Formula	Space group	System	Method	Remark	⁶⁹Ga principal hyperfine coupling constant (smallest in magnitude) [MHz]	Middle principal value of A(⁶⁹Ga) by magnitude [MHz]	⁶⁹Ga A-tensor eigenvalue of largest magnitude [MHz]
InGaZnO4 (indium gallium zinc oxide)	P2/m	manganese-on-gallium substitution (Mn_Ga), Ga and Zn ordered in rows, charge +1, spin 3/2, about Cs symmetry, nucleus: Ga with 4 O at 1.88 to 1.90 Å, 3.15 Å from the atom with the most spin	HSE06 hybrid DFT	the isotropic part lacks core polarization	11.7	12.0	15.2
wurtzite gallium mononitride	-	iron-vacancy pair (Fe_Ga–V_N), charge 0, spin 2, about Cs symmetry, nucleus: Ga with 3 N at 1.94 Å, 3.08 Å from the atom with the most spin	HSE06 hybrid DFT	the isotropic part lacks core polarization	9.41	9.98	12.9
monoclinic gallium sesquioxide	-	magnesium-on-gallium substitution (Mg_Ga), charge +1, spin 1, on the Ga site with 6 O at a mean 2.00 Å, about C1 symmetry, nucleus: Ga with 4 O at 1.82 to 1.90 Å, 4.3 Å from the atom with the most spin, mean of 2 alike	HSE06 hybrid DFT	the isotropic part lacks core polarization	-20.3	-21.1	-21.6